Relaxed structures from a DFT study of the 180° domain wall on (10-10) in wurtzite Al0.500Zn0.250Hf0.250N

They can include metastable forms and reference structures, such as a clean host or a free molecule. Learned potentials proposed many of the starting structures, and made any amorphous part.

The alloy with the wall at one place (54 Al, 27 Hf, 108 N and 27 Zn atoms), relaxed in r2SCAN+rVV10:
216
Lattice="10.1458 0 -0.0029 0 9.8169 -0.011 -0.0078 1.6093 25.596" pbc="T T T"
N 2.806 2.31 0.891
N 7.786 5.645 0.916
Zn 4.866 5.792 0.949
N 7.912 8.742 0.908
Al 9.877 8.85 0.948
Hf 4.875 2.303 0.981
Al 9.852 2.351 0.995
N 2.703 5.623 0.975
Zn 9.889 5.674 1.013
Al 4.743 8.797 0.992
N 7.79 2.428 1.119
N 2.89 8.98 1.071
N 0.228 0.716 1.742
Al 2.176 0.669 1.82
Hf 7.44 0.555 1.949
N 5.416 4.048 1.878
Al 7.334 4.155 1.876
Al 7.303 7.2 1.885
N 0.175 7.364 1.927
N 5.462 7.365 1.892
N 5.401 0.582 1.965
N 0.165 3.86 1.991
Hf 2.189 3.997 1.967
Zn 2.181 7.343 1.967
N 2.849 0.827 3.623
Zn 9.953 0.666 3.733
N 7.804 4.185 3.734
Al 9.813 7.236 3.698
Zn 4.759 7.277 3.738
Al 4.752 0.679 3.765
Hf 4.875 4.112 3.845
Al 9.769 4.101 3.792
N 7.862 7.276 3.774
N 7.841 0.467 3.904
N 2.832 4.081 3.939
N 2.775 7.106 3.924
N 5.458 2.272 4.638
N 0.26 5.646 4.582
N 0.347 8.772 4.635
Hf 7.638 2.312 4.71
N 10.043 2.47 4.744
Hf 2.419 8.88 4.723
N 5.232 9.005 4.743
Zn 2.057 2.349 4.755
Al 2.135 5.642 4.842
Al 7.316 5.774 4.766
Al 7.119 8.761 4.766
N 5.433 5.699 4.926
Hf 4.709 2.356 6.605
Al 9.876 2.413 6.627
Zn 9.839 5.64 6.575
N 7.79 5.76 6.593
N 7.768 8.75 6.557
Hf 9.844 8.843 6.569
N 7.916 2.294 6.695
N 2.762 5.612 6.688
Al 4.691 5.689 6.679
Zn 4.701 8.802 6.67
N 2.675 2.367 6.767
N 2.598 8.91 6.799
N 0.271 0.822 7.504
N 0.193 3.933 7.529
N 5.341 4.068 7.505
Zn 7.259 0.585 7.612
Al 2.167 0.738 7.618
N 5.242 0.725 7.613
Al 2.075 4.041 7.631
Hf 7.412 4.042 7.608
Al 2.194 7.215 7.644
N 0.34 7.263 7.582
Al 7.163 7.274 7.557
N 5.277 7.149 7.682
N 7.726 7.362 9.369
N 2.589 0.728 9.527
Hf 4.699 0.74 9.537
Hf 9.807 0.756 9.505
N 2.615 4.024 9.461
Zn 4.636 4.044 9.537
Zn 9.882 4.052 9.501
N 2.775 7.236 9.481
Al 4.681 7.172 9.453
Zn 9.777 7.23 9.45
N 7.751 0.722 9.62
N 7.777 3.897 9.594
N 5.384 2.383 10.422
Al 2.084 2.483 10.412
Al 2.114 5.624 10.416
Al 2.1 8.782 10.361
N 5.341 8.767 10.354
Al 7.265 8.881 10.352
Al 7.241 2.344 10.534
N 0.262 5.689 10.451
Hf 7.322 5.657 10.475
N 0.254 8.929 10.54
N 0.218 2.347 10.567
N 5.261 5.743 10.57
N 7.835 8.863 12.147
N 2.628 2.495 12.194
N 2.652 8.672 12.196
N 7.878 2.421 12.302
Zn 4.654 2.493 12.261
Zn 9.839 5.466 12.292
N 2.736 5.629 12.31
Hf 4.729 8.655 12.31
Al 9.794 8.961 12.303
Al 9.789 2.405 12.377
Al 4.676 5.544 12.396
N 7.781 5.463 12.446
Al 1.938 7.155 13.123
N 0.271 3.882 13.24
Al 2.114 4.015 13.191
N 4.7 10.444 13.181
Hf 2.368 10.577 13.197
Zn 7.631 10.559 13.241
Al 7.188 3.868 13.271
N 5.286 4.03 13.29
N 5.472 7.072 13.349
N 10.069 7.386 13.329
N 0.17 10.52 13.282
Hf 7.728 7.228 13.369
N 2.164 7.295 14.968
N 2.48 3.928 15.058
Hf 5.286 10.562 15.108
Zn 0.26 3.885 15.201
N 7.254 3.904 15.151
Al 5.317 4.001 15.177
Al 5.47 7.153 15.214
Al 0.294 7.341 15.222
N 7.295 10.38 15.168
N 2.306 10.694 15.237
Al 0.335 10.574 15.255
N 7.395 7.301 15.46
N 4.824 8.748 15.942
N 4.854 5.622 16.019
Zn 2.764 8.878 16.006
Al 2.827 2.456 16.131
Hf 2.753 5.647 16.074
N 10.006 5.716 16.056
N 9.902 8.939 16.131
Al 8.015 8.979 16.144
N 9.922 2.234 16.196
Zn 7.937 2.274 16.167
N 4.765 2.45 16.189
Hf 8.012 5.455 16.216
N 2.191 2.509 17.923
Hf 5.299 8.907 17.905
Al 0.284 2.412 17.97
Al 5.424 2.446 17.999
Zn 5.34 5.433 18.012
N 2.251 8.844 17.954
Al 0.343 8.871 17.984
N 7.39 9.067 17.961
N 2.354 5.529 18.059
Zn 0.34 5.556 18.113
N 7.298 2.293 18.172
N 7.443 5.423 18.194
N 4.699 10.634 18.842
N 4.724 3.83 18.947
N 5.059 7.237 18.914
N 9.868 7.376 18.938
N 10.024 10.531 18.927
Hf 2.618 10.573 18.914
N 9.841 3.841 19.018
Al 2.868 3.997 18.986
Zn 2.762 7.188 18.994
Hf 7.867 7.271 18.97
Al 8.064 10.597 18.955
Al 7.977 3.812 19.055
Al 0.356 3.862 20.812
Zn 5.399 3.856 20.814
N 2.225 4.003 20.755
Zn 0.481 7.221 20.844
Al 0.32 10.521 20.849
N 7.45 10.472 20.819
N 7.472 3.808 20.892
Hf 5.051 7.184 20.945
N 7.263 7.351 20.949
N 2.245 10.388 20.901
Hf 5.366 10.58 20.851
N 2.641 7.221 21.045
N 9.901 2.274 21.685
N 9.832 8.952 21.684
Al 8.044 2.243 21.783
Zn 2.835 2.381 21.838
Al 2.846 5.43 21.781
N 4.754 5.434 21.817
N 9.973 5.453 21.836
Hf 7.95 5.562 21.78
Al 7.967 8.907 21.802
Al 2.857 8.92 21.869
N 4.901 2.276 21.954
N 4.798 8.986 21.996
N 7.377 2.164 23.608
N 2.277 5.402 23.644
N 2.268 8.893 23.625
Al 5.429 2.175 23.715
Zn 0.4 2.309 23.668
N 2.355 2.359 23.733
Al 0.357 5.478 23.688
Zn 5.382 5.59 23.683
N 7.431 5.684 23.738
N 7.471 8.821 23.665
Hf 0.243 8.889 23.656
Al 5.517 8.91 23.802
Al 2.922 3.853 24.509
N 9.94 7.089 24.512
N 4.875 7.325 24.514
N 4.992 3.809 24.589
Hf 7.816 3.916 24.626
Hf 2.869 7.189 24.574
Al 7.912 10.431 24.601
N 9.834 4.036 24.71
Al 8 7.237 24.661
N 5.112 10.465 24.73
N 9.812 10.513 24.681
Zn 2.877 10.569 24.66

The alloy with the wall at one place (54 Al, 27 Hf, 108 N and 27 Zn atoms), relaxed in r2SCAN+rVV10:
216
Lattice="10.1458 0 -0.0037 0 9.8169 -0.0007 -0.0101 1.636 25.6038" pbc="T T T"
N 2.804 2.436 0.83
Al 4.69 2.336 0.921
N 7.832 5.584 0.936
N 2.732 8.83 0.905
N 7.718 8.892 0.858
Al 4.696 8.956 0.922
Al 9.779 5.685 0.993
Hf 4.933 5.759 0.963
Zn 9.876 8.862 0.997
N 7.885 2.436 1.109
Al 9.864 2.467 1.068
N 2.873 5.786 1.101
N 5.175 0.76 1.779
N 0.184 0.86 1.85
N 5.435 3.879 1.751
Hf 7.245 0.632 1.94
Hf 2.198 0.76 1.895
Zn 2.124 4.043 1.867
N 0.11 4.082 1.917
Al 7.363 4.067 1.858
Al 2.158 7.332 1.939
N 5.243 7.486 1.945
N 0.282 7.16 2.013
Zn 7.335 7.289 1.953
Hf 4.82 3.925 3.727
Al 9.757 4.103 3.716
N 7.776 4.175 3.692
Al 4.731 7.43 3.749
Zn 9.878 0.61 3.813
N 2.8 3.97 3.811
Al 9.77 7.304 3.788
N 2.819 7.401 3.76
N 7.778 0.513 3.923
Zn 4.692 0.6 3.865
N 2.671 0.676 3.869
N 7.908 7.262 3.898
N 5.348 5.744 4.579
N 9.975 2.506 4.673
N 0.119 5.627 4.728
Hf 2.177 5.677 4.719
Al 7.315 5.718 4.682
Zn 1.968 2.306 4.803
N 5.488 2.352 4.777
Hf 7.728 2.365 4.758
N 0.28 8.76 4.781
N 5.397 8.788 4.752
Al 7.244 8.757 4.799
Al 2.154 8.94 4.793
N 2.858 5.507 6.629
N 7.729 5.558 6.595
Al 9.733 5.635 6.587
Hf 4.877 5.689 6.638
N 7.92 8.715 6.606
Zn 4.646 8.829 6.616
Al 9.866 8.761 6.583
N 2.667 8.968 6.569
Hf 4.728 2.262 6.684
Zn 9.939 2.351 6.695
N 2.657 2.303 6.805
N 7.741 2.456 6.785
N 0.125 7.17 7.447
N 0.283 4.14 7.504
N 0.131 0.545 7.615
Al 2.079 0.595 7.556
N 5.423 0.635 7.605
Hf 7.428 0.638 7.601
Al 2.171 3.999 7.566
Al 7.257 4.019 7.65
Al 7.341 7.192 7.582
Zn 2.143 7.321 7.628
N 5.362 3.988 7.694
N 5.441 7.25 7.727
N 2.824 4.024 9.329
N 7.797 7.077 9.417
Zn 9.898 7.128 9.389
N 2.63 10.32 9.398
Zn 4.707 0.611 9.478
Al 9.925 0.695 9.465
N 7.75 3.95 9.486
Al 4.715 4.036 9.517
Hf 9.847 4.01 9.476
Al 4.737 7.234 9.485
N 2.88 7.329 9.502
N 7.963 0.825 9.582
N 0.348 2.258 10.28
N 5.231 2.407 10.318
Al 2.104 8.768 10.307
Hf 2.431 2.307 10.369
Al 7.202 5.547 10.353
N 5.288 5.612 10.381
Zn 2.297 5.687 10.439
N 5.528 8.764 10.351
Hf 7.676 8.807 10.446
Al 7.154 2.365 10.454
N 0.059 8.932 10.485
N 0.136 5.585 10.568
N 2.344 8.771 12.239
N 7.548 2.309 12.309
Zn 5.312 2.478 12.337
Al 5.326 5.502 12.309
N 7.297 5.475 12.254
Hf 5.215 8.893 12.322
Zn 0.242 2.444 12.367
N 2.311 2.414 12.378
Al 0.429 5.575 12.404
Al 0.357 8.819 12.355
N 2.27 5.673 12.452
N 7.345 8.976 12.54
N 9.905 7.245 13.147
Al 2.847 7.179 13.241
N 4.613 10.595 13.248
Al 7.949 3.917 13.252
N 4.871 4.063 13.285
N 9.831 4.104 13.314
N 4.852 7.125 13.275
Hf 7.921 7.105 13.277
Al 8.135 10.645 13.268
Zn 2.912 4.055 13.392
N 10.052 10.37 13.386
Hf 2.536 10.556 13.358
N 2.361 7.341 15.04
Al 0.273 3.95 15.112
N 7.459 3.992 15.113
Al 5.349 7.156 15.136
Zn 0.349 7.301 15.137
Hf 5.345 10.748 15.127
N 7.432 10.694 15.1
Zn 5.423 4.062 15.158
N 7.29 7.092 15.226
N 2.154 3.92 15.33
Al 0.303 10.609 15.301
N 2.215 10.699 15.38
N 5.052 8.88 15.902
N 9.828 2.386 16.016
N 9.872 5.557 16.011
Al 7.984 2.508 16.101
Al 7.948 5.501 16.091
Hf 2.787 5.664 16.145
N 4.788 5.734 16.128
Zn 2.751 8.934 16.127
Hf 7.878 8.888 16.094
N 9.908 9.02 16.229
Al 2.782 2.439 16.294
N 4.69 2.438 16.275
N 7.266 2.489 17.935
N 7.553 5.574 17.922
Zn 0.336 2.391 18.007
Al 5.322 2.488 18.039
Hf 0.112 5.597 18.026
Zn 5.474 5.558 18
Hf 5.093 8.94 17.967
N 7.196 8.917 18.004
Al 0.47 8.995 18.024
N 2.351 2.424 18.122
N 2.226 5.64 18.203
N 2.419 8.94 18.171
Al 7.868 4.041 18.942
N 9.985 7.448 18.903
N 9.925 10.46 18.908
N 4.787 10.7 18.898
N 4.78 3.961 19.035
N 9.721 3.962 19.038
N 4.672 7.237 18.984
Zn 7.92 7.239 18.951
Hf 7.94 10.589 18.951
Al 2.846 10.677 19.047
Al 2.882 3.974 19.056
Al 2.776 7.265 19.058
Al 5.326 3.98 20.809
N 7.248 4.149 20.781
Zn 0.359 3.942 20.893
N 2.388 3.978 20.878
Hf 0.212 7.318 20.929
N 2.302 7.285 20.942
Hf 5.422 7.308 20.856
N 7.38 10.426 20.895
Zn 0.379 10.647 20.896
N 2.421 10.626 20.882
Zn 5.301 10.604 20.891
N 7.515 7.302 20.969
Al 2.785 5.565 21.74
N 4.701 5.569 21.7
Al 2.923 2.399 21.823
Hf 7.821 2.38 21.826
Al 7.971 5.635 21.771
N 4.703 8.903 21.78
Al 2.851 9.037 21.794
N 9.766 2.406 21.866
N 4.883 2.503 21.905
Al 7.987 8.935 21.901
N 9.834 5.65 21.999
N 9.868 8.952 21.953
N 2.337 5.514 23.606
N 7.282 5.628 23.554
N 7.411 9.002 23.64
N 2.23 9.089 23.601
Zn 0.36 2.32 23.734
Al 5.325 2.295 23.737
N 2.394 2.384 23.665
Hf 5.24 5.635 23.659
Al 0.302 9.025 23.74
Zn 5.426 9.072 23.659
N 7.251 2.26 23.831
Al 0.356 5.613 23.756
Al 2.825 3.932 24.557
N 4.65 7.332 24.568
Zn 7.804 7.373 24.585
Al 7.994 10.461 24.634
N 9.853 10.491 24.615
Al 2.842 10.61 24.559
N 4.86 3.912 24.652
Hf 7.912 4.016 24.667
N 0.238 7.293 24.73
Hf 2.473 7.347 24.668
N 4.726 10.635 24.66
N 9.926 4.16 24.759

The alloy with the wall at one place (54 Al, 27 Hf, 108 N and 27 Zn atoms), relaxed in r2SCAN+rVV10:
216
Lattice="10.1458 0 0 0 9.817 0 -0.0195 1.6341 25.6039" pbc="T T T"
N 2.796 2.436 0.827
Al 4.682 2.337 0.923
N 7.822 5.581 0.938
N 2.725 8.827 0.902
N 7.709 8.887 0.857
Al 4.688 8.952 0.925
Al 9.771 5.683 0.996
Hf 4.925 5.755 0.966
Zn 9.867 8.86 0.999
N 7.877 2.435 1.111
Al 9.856 2.465 1.073
N 2.864 5.784 1.101
N 5.163 0.759 1.78
N 0.178 0.856 1.846
N 5.425 3.877 1.759
Hf 7.232 0.629 1.936
Hf 2.191 0.758 1.889
Zn 2.112 4.041 1.864
N 0.099 4.081 1.917
Al 7.353 4.065 1.861
Al 2.146 7.331 1.936
N 0.27 7.16 2.01
Zn 7.324 7.287 1.954
N 5.231 7.48 1.95
Hf 4.808 3.923 3.737
Al 9.744 4.1 3.72
N 7.76 4.175 3.697
Zn 9.863 0.601 3.811
N 2.786 3.965 3.809
Al 9.753 7.303 3.789
N 2.806 7.4 3.758
Al 4.717 7.427 3.756
N 7.764 0.51 3.916
Zn 4.68 0.604 3.872
N 2.657 0.676 3.865
N 7.889 7.262 3.9
N 5.322 5.739 4.603
N 9.965 2.494 4.661
N 0.11 5.633 4.717
Hf 2.166 5.674 4.713
Al 7.288 5.72 4.683
N 5.376 8.791 4.75
Zn 1.953 2.304 4.787
N 5.476 2.355 4.793
Hf 7.71 2.358 4.755
N 0.267 8.754 4.787
Al 7.22 8.76 4.799
Al 2.139 8.939 4.783
N 2.835 5.479 6.631
N 7.717 5.564 6.586
Al 9.691 5.645 6.572
N 7.9 8.723 6.594
Al 9.837 8.742 6.595
Zn 4.64 8.834 6.623
N 2.653 8.973 6.562
Hf 4.76 2.266 6.721
Zn 9.893 2.318 6.685
Hf 4.871 5.659 6.676
N 2.671 2.296 6.815
N 7.748 2.453 6.783
N 0.184 4.115 7.423
Al 2.051 0.603 7.52
Al 2.097 3.975 7.492
N -0.001 7.158 7.493
Zn 2.135 7.306 7.542
N 0.073 0.533 7.624
N 5.46 0.619 7.569
Hf 7.501 0.638 7.628
Al 7.353 4.027 7.642
Al 7.392 7.197 7.576
N 5.422 3.981 7.726
N 5.448 7.257 7.671
N 2.207 4.014 9.37
N 2.252 10.386 9.448
Al 0.327 0.627 9.53
Hf 0.154 4.053 9.484
N 7.374 7.139 9.522
Zn 0.388 7.194 9.515
Al 5.385 7.158 9.526
N 2.396 7.266 9.472
Zn 5.371 0.695 9.563
Al 5.554 4.006 9.628
N 7.555 3.962 9.55
N 7.513 0.755 9.668
N 9.922 2.231 10.338
Hf 2.872 2.36 10.332
N 4.902 2.442 10.346
Al 2.863 8.784 10.293
N 4.828 8.756 10.379
Al 8.044 2.342 10.528
N 5.018 5.576 10.457
Al 7.928 5.584 10.491
Zn 2.909 5.669 10.465
Hf 7.985 8.833 10.516
N 9.785 5.649 10.634
N 9.972 8.966 10.576
N 2.267 2.427 12.25
N 2.411 8.79 12.236
Zn 0.267 2.465 12.346
Zn 5.512 2.477 12.289
Al 5.38 5.492 12.31
N 7.318 5.489 12.297
Al 0.445 8.818 12.336
Hf 5.212 8.9 12.342
N 7.602 2.319 12.358
Al 0.403 5.601 12.372
N 2.24 5.682 12.374
N 7.337 8.991 12.512
Al 2.857 7.162 13.222
N 9.927 7.273 13.165
N 4.624 10.625 13.228
Al 7.983 3.937 13.307
N 4.897 4.031 13.257
Zn 2.927 4.055 13.317
N 9.856 4.124 13.327
N 4.866 7.119 13.288
Hf 7.94 7.138 13.303
Hf 2.544 10.603 13.315
Al 8.181 10.633 13.304
N 10.098 10.364 13.401
N 2.376 7.318 15.026
Al 0.3 3.952 15.108
N 7.469 3.992 15.14
Zn 5.426 4.058 15.139
Al 5.357 7.157 15.142
Zn 0.366 7.301 15.14
Hf 5.349 10.749 15.118
N 7.444 10.687 15.108
N 7.304 7.101 15.243
N 2.185 3.912 15.29
Al 0.339 10.606 15.299
N 2.251 10.7 15.354
N 5.054 8.882 15.901
N 9.85 2.384 16.014
N 9.89 5.554 16.023
Al 8.005 2.504 16.113
Al 7.964 5.503 16.105
Hf 2.801 5.651 16.137
N 4.803 5.726 16.126
Zn 2.77 8.926 16.101
Hf 7.9 8.892 16.115
N 9.931 9.023 16.238
Al 2.803 2.438 16.28
N 4.71 2.436 16.274
N 7.28 2.488 17.942
N 7.563 5.577 17.932
Zn 0.349 2.391 18.005
Al 5.336 2.487 18.04
Hf 0.126 5.597 18.032
Zn 5.484 5.557 18.001
Hf 5.096 8.943 17.966
N 7.202 8.92 18.016
Al 0.487 8.996 18.026
N 2.364 2.425 18.109
N 2.239 5.637 18.198
N 2.436 8.94 18.16
Al 7.879 4.042 18.947
N 9.996 7.451 18.909
N 9.938 10.46 18.913
N 4.795 10.703 18.9
N 4.79 3.96 19.035
N 9.732 3.96 19.042
N 4.681 7.237 18.981
Zn 7.929 7.24 18.958
Hf 7.952 10.59 18.96
Al 2.855 10.679 19.041
Al 2.893 3.973 19.053
Al 2.786 7.264 19.053
Al 5.331 3.979 20.811
N 7.253 4.148 20.784
Zn 0.365 3.942 20.894
N 2.393 3.977 20.874
Hf 0.218 7.318 20.931
N 2.308 7.285 20.938
Hf 5.425 7.308 20.856
N 7.384 10.427 20.9
Zn 0.385 10.647 20.898
N 2.426 10.627 20.877
Zn 5.306 10.604 20.893
N 7.518 7.303 20.971
Al 2.788 5.564 21.737
N 4.704 5.569 21.699
Al 2.926 2.399 21.821
Hf 7.824 2.38 21.831
Al 7.974 5.636 21.773
N 4.706 8.903 21.78
Al 2.854 9.038 21.791
N 9.77 2.406 21.87
N 4.886 2.503 21.907
Al 7.989 8.934 21.903
N 9.836 5.65 22.002
N 9.87 8.952 21.956
N 2.336 5.514 23.603
N 7.28 5.629 23.553
N 7.409 9 23.64
N 2.229 9.088 23.598
Zn 0.359 2.32 23.736
Al 5.324 2.294 23.74
N 2.393 2.383 23.663
Hf 5.238 5.635 23.659
Al 0.3 9.024 23.741
Zn 5.425 9.071 23.662
N 7.25 2.261 23.834
Al 0.354 5.612 23.757
Al 2.823 3.931 24.555
N 4.646 7.331 24.57
Zn 7.799 7.372 24.586
Al 7.99 10.459 24.634
N 9.849 10.49 24.618
Al 2.84 10.609 24.558
N 4.858 3.913 24.654
Hf 7.907 4.018 24.669
N 0.234 7.293 24.73
Hf 2.47 7.346 24.667
N 4.723 10.634 24.662
N 9.921 4.16 24.764

The alloy with the wall at one place (54 Al, 27 Hf, 108 N and 27 Zn atoms), relaxed in r2SCAN+rVV10:
216
Lattice="10.1458 0 0 0 9.817 0 -0.0195 1.6341 25.6039" pbc="T T T"
N 2.817 2.442 0.834
Al 4.703 2.342 0.927
N 7.846 5.591 0.941
N 2.745 8.837 0.907
N 7.733 8.898 0.864
Al 4.709 8.962 0.926
Al 9.793 5.691 1.002
Hf 4.947 5.766 0.967
Zn 9.889 8.868 1.006
N 7.899 2.442 1.117
Al 9.877 2.474 1.079
N 2.887 5.793 1.105
N 5.189 0.766 1.785
N 5.448 3.885 1.755
Hf 7.258 0.637 1.948
Hf 2.211 0.765 1.9
N 0.197 0.866 1.856
Zn 2.138 4.049 1.871
N 0.123 4.089 1.923
Al 7.376 4.075 1.863
Al 2.171 7.34 1.942
N 5.256 7.493 1.949
N 0.295 7.166 2.019
Zn 7.348 7.296 1.958
Hf 4.833 3.933 3.733
Al 9.771 4.112 3.726
N 7.789 4.187 3.697
Zn 9.889 0.618 3.824
N 2.813 3.979 3.814
Al 9.782 7.314 3.798
N 2.832 7.41 3.763
Al 4.744 7.439 3.752
N 7.789 0.522 3.931
Zn 4.704 0.607 3.874
N 2.683 0.683 3.873
N 7.921 7.273 3.902
N 5.363 5.753 4.578
N 9.989 2.514 4.679
N 0.131 5.638 4.736
Hf 2.189 5.687 4.721
Al 7.33 5.73 4.688
Zn 1.986 2.315 4.808
N 5.498 2.36 4.785
Hf 7.738 2.378 4.759
N 0.292 8.769 4.789
N 5.407 8.793 4.761
Al 7.255 8.765 4.807
Al 2.166 8.949 4.8
N 2.87 5.523 6.629
N 7.744 5.578 6.599
Al 9.746 5.649 6.599
Hf 4.889 5.712 6.635
N 7.931 8.724 6.612
Zn 4.655 8.844 6.625
Al 9.875 8.77 6.597
N 2.674 8.979 6.577
Hf 4.75 2.274 6.697
Zn 9.952 2.361 6.697
N 2.675 2.312 6.805
N 7.751 2.485 6.783
N 0.303 4.146 7.505
N 0.125 7.182 7.466
N 0.132 0.562 7.626
Al 2.085 0.608 7.562
N 5.45 0.639 7.608
Hf 7.458 0.66 7.594
Al 2.194 4.012 7.566
Al 7.361 7.203 7.599
Zn 2.141 7.336 7.643
N 5.374 4.017 7.69
Al 7.269 4.045 7.654
N 5.455 7.263 7.742
N 2.841 4.032 9.328
N 7.801 7.097 9.445
Zn 9.89 7.178 9.426
N 2.641 10.342 9.402
Zn 4.7 0.65 9.472
Al 9.919 0.693 9.491
N 7.774 3.981 9.482
Hf 9.866 4.01 9.47
Al 4.734 4.053 9.516
Al 4.723 7.216 9.479
N 2.874 7.344 9.51
N 7.96 0.837 9.579
N 0.329 2.264 10.345
N 5.271 2.428 10.278
Al 2.086 8.788 10.326
Hf 2.387 2.322 10.357
N 5.314 5.623 10.443
Al 7.214 5.561 10.405
N 5.453 8.764 10.394
Hf 7.498 8.841 10.423
Al 7.15 2.397 10.45
N 0.249 5.588 10.535
Zn 2.276 5.699 10.466
N 0.147 8.961 10.502
Zn 4.778 2.503 12.233
N 7.907 5.446 12.184
N 2.651 8.774 12.225
N 7.722 2.34 12.259
N 2.761 2.385 12.337
Al 4.734 5.544 12.328
Al 9.848 5.495 12.287
Hf 4.73 8.709 12.271
Al 9.881 8.946 12.349
Zn 9.776 2.373 12.392
N 2.892 5.762 12.408
N 7.907 9.018 12.46
N -0.005 7.23 13.121
N 5.254 10.466 13.124
Al 7.265 3.927 13.215
N 5.41 4.072 13.171
Al 2.026 7.185 13.166
Al 7.237 10.653 13.187
N 0.156 4.047 13.294
Zn 2.217 4.095 13.257
N 5.537 7.106 13.26
Hf 7.683 7.124 13.289
Hf 2.26 10.544 13.293
N 0.235 10.417 13.402
N 2.286 7.332 15.008
Al 0.274 3.937 15.135
N 7.494 4.018 15.114
N 7.275 10.719 15.125
Zn 5.366 4.056 15.161
Al 5.459 7.15 15.161
Zn 0.254 7.3 15.213
Hf 5.156 10.675 15.16
N 7.407 7.136 15.324
Al 0.365 10.625 15.315
N 2.403 10.7 15.339
N 2.18 3.927 15.362
N 4.999 8.808 15.944
N 9.83 2.362 16.025
N 9.889 5.532 16.047
Al 7.964 2.499 16.065
Al 7.982 5.495 16.12
Hf 2.801 5.687 16.111
N 4.811 5.741 16.096
Zn 2.763 8.879 16.12
Hf 7.901 8.966 16.104
N 9.938 9.066 16.238
Al 2.831 2.471 16.307
N 4.724 2.483 16.279
N 7.289 2.491 17.936
N 7.554 5.568 17.942
Zn 0.346 2.389 18.014
Al 5.353 2.494 18.04
Hf 0.15 5.589 18.044
Zn 5.484 5.55 17.991
Hf 5.122 8.922 17.995
N 7.22 8.93 18.014
Al 0.489 9 18.039
N 2.363 2.42 18.12
N 2.259 5.64 18.191
N 2.431 8.935 18.171
Al 7.885 4.039 18.949
Zn 7.936 7.236 18.947
N 10.001 7.448 18.905
N 9.944 10.462 18.927
N 4.799 10.701 18.887
N 4.797 3.959 19.039
N 4.687 7.222 18.998
Hf 7.96 10.6 18.964
Al 2.862 10.674 19.044
Al 2.902 3.974 19.053
N 9.739 3.959 19.053
Al 2.791 7.261 19.061
Al 5.342 3.98 20.814
N 7.264 4.148 20.79
Zn 0.377 3.942 20.902
N 2.405 3.979 20.877
Hf 0.222 7.321 20.933
N 2.313 7.284 20.945
Hf 5.443 7.302 20.867
N 7.391 10.429 20.904
Zn 0.398 10.65 20.906
N 2.44 10.627 20.882
Zn 5.314 10.605 20.891
N 7.535 7.304 20.974
Al 2.799 5.565 21.743
N 4.716 5.567 21.709
Al 2.939 2.401 21.824
Hf 7.836 2.382 21.836
Al 7.988 5.635 21.777
N 4.719 8.902 21.78
Al 2.866 9.037 21.795
N 9.782 2.407 21.878
N 4.898 2.502 21.908
Al 8.002 8.938 21.907
N 9.85 5.652 22.008
N 9.883 8.955 21.962
N 2.351 5.517 23.61
N 7.297 5.632 23.56
N 7.425 9.006 23.645
N 2.245 9.092 23.604
Zn 0.375 2.324 23.742
Al 5.339 2.297 23.742
N 2.409 2.387 23.667
Hf 5.255 5.637 23.667
Al 0.317 9.028 23.746
Zn 5.441 9.075 23.662
N 7.265 2.264 23.839
Al 0.371 5.617 23.762
Al 2.839 3.934 24.561
N 4.665 7.336 24.572
Zn 7.82 7.376 24.589
Al 8.008 10.464 24.64
N 9.868 10.493 24.625
Al 2.857 10.614 24.562
N 4.874 3.914 24.657
Hf 7.926 4.02 24.675
N 0.252 7.298 24.735
Hf 2.488 7.351 24.672
N 4.74 10.637 24.663
N 9.94 4.164 24.77
